Computed values

Compound, Theory, Remark, Maximum I-Si bond length within the adsorbate [Å], Si–H bond distance in the adsorbate [Å]
SiHI3/t-WSi2(112) (Si-terminated), rev-vdW-DF2, "a pose with a barely broken bond is lower; some starts fell apart, so it may be short-lived", 2.47, 1.49